Computed values

Compound; Case; Method; Lattice angle β [deg]; Unit-cell volume per cation site [Å^3]; Mean of the two in-plane normal stresses (positive in tension) [GPa]
P21/c HfO2 with 6.25% of the cations replaced by Ca, charge-balanced by O vacancies at 3.12% site concentration; Hf30Ca2O62 SQS supercell, one configuration, matched to the polar phase's (001) plane at 0% biaxial strain, own lowest-energy orientation; r²SCAN+rVV10; 98.4; 34.38; -1.0